Calculated properties

Cd2Mg3S3Se2 (Imm2), +0.8% biaxial strain in the (010) plane by optB88-vdW => me* 0.19 m0
Ba2OTe (P4/nmm), -3% biaxial strain in the (001) plane, other dimensions held by DFT (r2SCAN) => me* 0.37 m0